First-principles data

When a neutral oxygen-site vacancy (next to 2 Ta) in NbTa3K4O12 [Im-3m] (40-atom cell) is calculated with DFT-r2SCAN, the average displacement of first-nearest-neighbor atoms away from the defect site is 0.066 Å and the largest host-atom relaxation distance is 0.068 Å.